amorphous gallium-zinc oxide (5:1 Ga:Zn), O atom (bonded to 2 Ga and 1 Zn; 3.74 Å from the defect) at interstitial H (charge -1; as H on metal; nearest metals Zn at 1.7 Å, Ga at 1.7 Å, Ga at 2.6 Å, Ga at 2.6 Å and Ga at 3.3 Å) by r2SCAN (remark: not checked against measurements; a learned potential made the glass; usually not the lowest form at this charge; without the cell's charged background, about 0.2 eV higher per unit of positive charge; with the core hole its sign may differ) => ΔEB(O 1s, initial state) with respect to the pristine-film O average -0.04 eV, defect-induced initial-state shift in the O 1s binding energy of the same atom -0.13 eV
the aqueous oxidation of the Si-Si bond of Si(SiH3)(OH)2-SiH3 (a cluster model of silicon) by H2O2, 6 further explicit waters, etchant at 1 mol/L, multistep oxidation by LC-ωPBE-D3(BJ)/SMD//B3LYP-D4 (remark: this method missed its lab check) => ΔGRC relative to isolated reactants (T = 25 °C) 17.2 kJ/mol, Gibbs free energy of the intermediate (adduct) relative to the separated reactants at 25 °C 70.3 kJ/mol, Gibbs free energy of TS2 (Si–O formation, Si–Si and O–O cleavage, H transfer) relative to the separated reactants at 25 °C 110.4 kJ/mol, Gibbs free energy of the product complex relative to the separated reactants at 25 °C -521.9 kJ/mol
amorphous indium-gallium oxide (1:2 In:Ga), O atom (bonded to 3 In and 1 Ga; 3.88 Å from the defect) at interstitial H (charge -1; as a hydroxyl; nearest metals Ga at 2.4 Å, Ga at 2.6 Å, In at 2.7 Å, Ga at 2.9 Å and In at 2.9 Å) by r2SCAN (remark: such values missed their lab check; a learned potential made the glass; metals trap two of the electrons, and in HSE06 such forms are almost never as stable as charge +1; includes a lasting rearrangement of the glass) => C_Q (e²qQ/h) of ¹⁷O -1.96 MHz, ηQ 0.67
O vacancy decorated with 2 F atoms near the amorphous La2O3/amorphous HfO2 interface, 0.5 Å deep in a-HfO2, measured from interface 1 by HSE06 (remark: one site in one model; shallow levels aren't counted; includes a wider rearrangement of the stack; its depth differs with its charge) => preferred charge state for a Fermi level at the valence band top of amorphous La2O3 4 e, most stable charge state when EF lies at the CBM of a-La2O3 0.00 e